Compound; System; Theory; Remark; Result
polar Pca2₁ Hf0.5Zr0.5O2 with cation-site fractions of 12.5% Lu and 12.5% Nb; 0 GPa, one Hf12Zr12Lu4Nb4O64 quasirandom supercell, spatially uniform +P to −P switching, cross-plane oxygen motion through Pbcm; DFT-PBEsol; "the same calculation in r2SCAN+rVV10 missed its lab check; real films switch at far lower fields"; "intrinsic switching field from the maximum slope of the energy path, forward 16.1 MV/cm; intrinsic coercive field from the maximum slope of the switching path, backward 16.6 MV/cm"
the gas-phase dissociative ionization e⁻ + Hf(SiH3)Cl3 → Hf(SiH3)Cl2 + Cl⁺ + 2 e⁻; -; CCSD(T)//ωB97X-D3(BJ); not checked against measurements; reaction threshold energy from thermochemistry at 0 K 18.31 eV
the sixth transition state in the aqueous cleavage of the Si-N bond of Si(NH2)2F-NHSiH3 (a cluster model of silicon nitride) by HF2⁻; "2 further explicit waters, etchant at 1 mol/L, associative path; at this point: Si-N breaks"; B3LYP-D4/C-PCM; -; "Si–N_LG distance (LG: leaving group) 2.637 angstrom; imaginary frequency magnitude 68 1/cm"
cuprite Cu2O; Cl–H defect pair (Cl_O–H_i), minimum-energy configuration at every charge state; DFT-HSE06; not checked against measurements; "Ω_rel at q = 0 10.9 Å^3; lowest (most negative or least positive) strain derivative of the formation energy among defect orientations, (001) biaxial tension, q = 0 -30 meV/%; biaxial strain coefficient of the defect formation energy ((001) plane, tensile positive), highest value over all orientations, charge state 0 -16 meV/%; dE_f/dε for uniaxial stress ∥ [110] (ε > 0 in tension, q = 0, min. over orientations) -48 meV/%; rate of change of the formation energy with uniaxial-stress tensile strain along [110], q = 0, highest value over orientations 32 meV/%"